{"formula": "monoclinic Sb2O2Se", "sg": "P21/m, No. 11", "xc": "HSE06+D3(BJ)", "highest zone-centre vibration of the computed cell [cm⁻¹]": 644.3}